crystal	space group	theory	result
RbPmMgBr6	P-31c, no. 163	r2SCAN+rVV10	Rb 4p orbital occupancy per atom 6.0; occupied Rb 4p band centre relative to the VBM -8.71 eV; Pm 5d orbital occupancy per atom 1.7; Br 4p orbital occupancy per atom 5.6; occupied Br 4p band centre relative to the VBM -0.97 eV
Y3Au2Zn9	Immm	r²SCAN	Y 4d orbital occupancy per atom 2.7; centroid of the occupied Y 4d PDOS (EF = 0) -2.22 eV; Au 5d orbital occupancy per atom 9.7; centroid of the occupied Au 5d PDOS (EF = 0) -5.05 eV; Zn 3d orbital occupancy per atom 10; centroid of the occupied Zn 3d PDOS (EF = 0) -7.53 eV
MgZr4Pd	P4/mmm	r²SCAN	Zr 4d orbital occupancy per atom 3.1; centroid of the occupied Zr 4d PDOS (EF = 0) -1.61 eV; Pd 4d orbital occupancy per atom 9.2; centroid of the occupied Pd 4d PDOS (EF = 0) -3.83 eV
thallium selenite	C2/m, no. 12	r2SCAN+rVV10	Tl 6s orbital occupancy per atom 1.7; occupied Tl 6s band centre relative to the VBM -3.43 eV; Tl 6p orbital occupancy per atom 0.8; occupied Tl 6p band centre relative to the VBM -3.23 eV; Se 4p orbital occupancy per atom 2.2; occupied Se 4p band centre relative to the VBM -5.25 eV
RbCoH3	P63/mmc	r²SCAN	Rb 4p orbital occupancy per atom 6.0; centroid of the occupied Rb 4p PDOS (EF = 0) -12.33 eV; Co 3d orbital occupancy per atom 7.9; centroid of the occupied Co 3d PDOS (EF = 0) -2.03 eV; H 1s orbital occupancy per atom 1.3; centroid of the occupied H 1s PDOS (EF = 0) -4.97 eV
La3Cu4Sn2Ge2	Immm, no. 71	r²SCAN	Sn 5s orbital occupancy per atom 1.4; centroid of the occupied Sn 5s PDOS (EF = 0) -7.41 eV; Sn 5p orbital occupancy per atom 3.2; centroid of the occupied Sn 5p PDOS (EF = 0) -2.29 eV; Ge 4s orbital occupancy per atom 1.4; centroid of the occupied Ge 4s PDOS (EF = 0) -8.42 eV
Na5Co2S4Br	I4mm	r²SCAN	Co 3d orbital occupancy per atom 7.4; occupied Co 3d band centre relative to the VBM -2.26 eV; S 3p orbital occupancy per atom 5.2; occupied S 3p band centre relative to the VBM -2.72 eV; Br 4p orbital occupancy per atom 5.7; occupied Br 4p band centre relative to the VBM -3.39 eV
Bi2S2BrCl	Pmm2, no. 25	r2SCAN+rVV10	Bi 6s orbital occupancy per atom 2.0; occupied Bi 6s band centre relative to the VBM -9.70 eV; Bi 6p orbital occupancy per atom 2.0; S 3p orbital occupancy per atom 4.7; occupied S 3p band centre relative to the VBM -2.04 eV; Br 4p orbital occupancy per atom 5.4